At the HSE12s level, Fe4Co2Al3Si3 (Imm2) shows an electronic density of states near the Fermi level (within about 0.4 eV) of 0.106 states/eV per atom and an E_mix (ref. Co2AlSi and Fe2AlSi, both Fm-3m) of -12.86 meV atom⁻¹.
According to DFT (PBEsol), CuInSe2 (P-4m2) (-3% biaxial strain in the (001) plane) has a minimum optical phonon frequency ω_min at the Γ point (imaginary modes negative) of 50.44 cm-1, an orientation-averaged phonon thermal conductivity at 300 K of 7.642 W/(m·K), a basal-plane (⊥ c) lattice thermal conductivity at T = 300 K of 7.811 W/(m·K), a lattice thermal conductivity κL along c at 300 K of 7.304 W/(m·K) and an orientation-averaged phonon thermal conductivity at 300 K for isotopically pure material of 7.732 W/(m·K). When unstrained CuInSe2 (chalcopyrite, I-42d) is measured, the thermal conductivity is 3.7 W/(m K) (300 K) and the thermal conductivity is 0.09 W/(cm K).
At the DD-RSH-CAM level, methane (I-43m) shows a theoretical direct band gap of 13.02 eV.
According to r2SCAN+SOC, KHClI (Pm) has an E_f of -1.17 eV atom⁻¹.
According to PBEsol+SOC, Mn2InB2 (Cmmm) has an electronic density of states near the Fermi level (within about 0.2 eV) of 0.732 states/eV per atom.
At the DFT (r2SCAN) level, Ni2WCu (P4/mmm) shows a volume per atom of 12.1 Å³/atom.
At the SevenNet-0 (machine-learned potential) level, Rh5Ni (P4/mmm) (remark: without LO-TO splitting) shows a highest Γ-point phonon frequency of 227 cm-1.
According to DFT (r2SCAN), Sc3S2 (R-3m) has an a-axis length of 3.593 angstrom, a c of 26.30 angstrom, a density of 3.373 g/cm^3, an average nearest-neighbor distance of 2.587 angstrom, a shortest S nearest-neighbour distance of 2.583 angstrom and a distance from sulfur to the furthest atom in its first coordination sphere of 2.594 angstrom.
At the DFT (PBEsol) level, Zn3S2Se (P31m) (remark: without LO-TO splitting) shows a highest Γ-point phonon frequency of 323 cm-1.
At the DFT (LDA) level, Mg2YLu2In (P3m1) shows an electronic density of states near the Fermi level (within about 0.4 eV) of 0.796 states/eV per atom and an E_mix (ref. Mg2Y3In and Mg2Lu3In, both P-3m1) of -1.398 meV atom⁻¹.
According to EAM (force field), L1₂-ordered Pt3Ag (-1% uniaxial strain parallel to [110]) has a minimum optical phonon frequency ω_min at the Γ point (imaginary modes negative) of 101.6 cm-1.
According to SevenNet-l3i5 (machine-learned potential), TiVC (I41md) (remark: doubtful: it relaxed to a cell whose proportions differ from the given one's by over 8%) has a minimum optical phonon frequency ω_min at the Γ point (imaginary modes negative) of 176.1 cm-1.
According to DFT (PBEsol), LuTaN2O (Pmc2_1) has a conduction-band effective mass of 0.62 m₀.
According to DFT (r2SCAN), Mn3FeRu2Ni3Ga3 (Imm2) has an E_f of -0.29 eV atom⁻¹.
According to DFT (PBEsol), Rb2HgTe (Fm-3m) has a bulk modulus B0 of 16 GPa.
According to DFT (r2SCAN), Hg2Zn3S4Se (R3m) has a volume per atom of 22.6 Å³/atom.
According to HISS+SOC, Sr2CuInO3Te (P4/nmm) has a volume per atom of 17.8 Å³/atom.
At the GAM level, Sc3Au2Sn3 (P-62m) (same cell size and shape as Sc3Ir2Sn3) shows a theoretical band gap of 0.00 eV.
According to WC, Ba2Sr2AsBiO (Imm2) (remark: doubtful: it includes the strain energy of another functional's geometry) has an E_mix (ref. Sr4AsBiO and Ba4AsBiO, both I4mm) of 8.789 meV atom⁻¹.
According to r2SCAN+SOC, W3MoN4 (Pm) has an E_f of -0.13 eV atom⁻¹.
At the hybrid DFT (HSE06) level, Zn4TaPN6 (Cm) (same cell size and shape as Zn4AsPN6) shows a theoretical band gap of 3.74 eV.
According to PET-OMAD-S (machine-learned potential), Rb4Au4SeS3 (Imm2) has a vt (polycrystal) of 1.060 km/s and a θD^el of 113.5 K.
According to hybrid DFT (HSE06), Sn2Te5 (C2/m) has a volume per atom of 36.7 Å³/atom.
At the DFT (PBEsol) level, Sc5Co4Cu (P4/mmm) (remark: without LO-TO splitting) shows a highest Γ-point phonon frequency of 316 cm-1.